{"formula": "orthorhombic IrPSr₂", "sg": "Amm2", "xc": "r²SCAN+rVV10", "wavelength (dip in reflectance) [nm]": 500, "reflectance (dip in reflectance) [%]": 38}
{"formula": "NaBa2O", "sg": "Cmme", "xc": "r²SCAN+rVV10", "daylight through a 10 nm film [%]": 81, "width of hyperbolic range [eV]": 0.00, "mean interband ε2 from 800 to 2500 nm": 14}
{"formula": "Zr2CoRh", "sg": "Pmn21", "xc": "DFT (r2SCAN)", "bulk modulus [GPa]": 143}
{"formula": "hexagonal HfNSnZr", "sg": "P6̄m2", "xc": "DFT (r2SCAN)", "resistivity times mean free path along worst axis [×10⁻¹⁶ Ω m²]": 32.4}
{"formula": "Au2GeSb", "sg": "Pmmn", "xc": "DFT (r2SCAN)", "mean interband ε2 from 800 to 2500 nm": 42}
{"formula": "orthorhombic AlB₆Mg₂", "sg": "Pbam", "xc": "DFT (r2SCAN)", "elastic constant (C11) [GPa]": 490, "elastic constant (C12) [GPa]": 76.3, "elastic constant (C13) [GPa]": 10.6, "elastic constant (C22) [GPa]": 480, "elastic constant (C23) [GPa]": 9.8, "elastic constant (C33) [GPa]": 373}
{"formula": "monoclinic AgF₅Si", "sg": "C2/c", "xc": "DFT (r2SCAN)", "energy above hull [meV/atom]": 20, "cohesive energy [eV/atom]": 4.48, "density [g/cm³]": 3.95}
{"formula": "CaCo(SeO4)2", "sg": "R-3", "xc": "r²SCAN+U", "mean Bader charge (Ca) [e]": 1.72, "mean Bader charge (Co) [e]": 1.51, "mean Bader charge (Se) [e]": 2.93, "mean Bader charge (O) [e]": -1.14}
{"formula": "MgRh2Si2", "sg": "I4/mmm", "xc": "DFT (r2SCAN)", "plasma frequency [eV]": 5.02, "rms Fermi velocity [×10⁵ m/s]": 6.64, "resistivity times mean free path [×10⁻¹⁶ Ω m²]": 13.2, "lowest plasma frequency [eV]": 4.59, "highest plasma frequency [eV]": 5.79, "resistivity times mean free path along best axis [×10⁻¹⁶ Ω m²]": 10.1}
{"formula": "trigonal CoH₆NaZn", "sg": "P312", "xc": "DFT (r2SCAN)", "mean Bader basin volume (Na) [Å³]": 9.6, "mean Bader basin volume (Co) [Å³]": 11.0, "mean Bader basin volume (Zn) [Å³]": 12.3, "mean Bader basin volume (H) [Å³]": 8.1}
{"formula": "cubic Ni₃P₃Sr", "sg": "Pm3̄n", "xc": "DFT (r2SCAN)", "unscreened plasma energy of free electrons [eV]": 4.28, "lowest plasmon [eV]": 3.34, "width of clear window above plasmon [eV]": 0.00, "plasmonic quality −ε1/ε2 at 633 nm": 1.4, "sunlight absorbed by an opaque piece [%]": 32, "daylight through a 10 nm film [%]": 39}
{"formula": "tetragonal CrNi₁₄V", "sg": "P4/mmm", "xc": "DFT (r2SCAN)", "mean Bader charge (V) [e]": 1.16, "mean Bader charge (Cr) [e]": 0.86, "mean Bader charge (Ni) [e]": -0.14}
{"formula": "trigonal Al₂Ge₂La", "sg": "P3̄m1", "xc": "DFT (r2SCAN)", "bulk modulus [GPa]": 73}
{"formula": "C12H8ClNO5S", "sg": "P-1", "xc": "r²SCAN+rVV10", "formation energy [eV/atom]": -0.2}
{"formula": "YZn4", "sg": "I4/mmm", "xc": "DFT (r2SCAN)", "width of hyperbolic range [eV]": 0.00, "mean interband ε2 from 800 to 2500 nm": 43}
{"formula": "orthorhombic HfLa₂Pt₂Sc", "sg": "Ibam", "xc": "DFT (r2SCAN)", "absorption of a small sphere in water (400 to 700 nm) [μm²/μm³]": 20, "absorption of a small sphere in water (700 to 1350 nm) [μm²/μm³]": 6.7}
{"formula": "triclinic Bi₆MgO₂₀P₄", "sg": "P1̄", "xc": "DFT (r2SCAN)", "formation energy [eV/atom]": -2.0}
{"formula": "monoclinic AgAuLa₂Rh", "sg": "P2₁/m", "xc": "DFT (r2SCAN)", "width of hyperbolic range [eV]": 0.00, "mean interband ε2 from 800 to 2500 nm": 35}
{"formula": "cubic MnNi₇", "sg": "Fm3̄m", "xc": "DFT (r2SCAN)", "site moments (Mn) [μB]": 3.51}
{"formula": "In3Ga9Al2", "sg": "Immm", "xc": "DFT (r2SCAN)", "width of hyperbolic range [eV]": 0.00, "mean interband ε2 from 800 to 2500 nm": 119}
{"formula": "orthorhombic AuFe₂Pd₈", "sg": "Immm", "xc": "DFT (r2SCAN)", "magnetisation [T]": 0.63, "spin polarisation at Fermi level [%]": -47}
{"formula": "brownmillerite-type Ca₂GaMnO₅", "sg": "Ima2", "xc": "r²SCAN+U", "elastic constant (C44) [GPa]": 64.8, "elastic constant (C55) [GPa]": 64.8, "elastic constant (C66) [GPa]": 73.0}
{"formula": "C18H10Cl2N2O2", "sg": "P-1", "xc": "r²SCAN+rVV10", "electrons per atom (filled shells, C 2p)": 2.6, "band centre from the valence band top (filled shells, C 2p) [eV]": -5.63, "electrons per atom (filled shells, H 1s)": 0.6, "band centre from the valence band top (filled shells, H 1s) [eV]": -6.73, "electrons per atom (filled shells, O 2p)": 4.6, "band centre from the valence band top (filled shells, O 2p) [eV]": -4.25}
{"formula": "monoclinic BaCaCuF₇", "sg": "P2₁/c", "xc": "DFT (r2SCAN)", "bulk modulus [GPa]": 60}